First-principles data

When Ni3(O2)4 (R-3) is calculated with r2SCAN, by a search for non-collinear orders, the net magnetisation with non-collinear spins allowed is 0.00 μB per formula unit.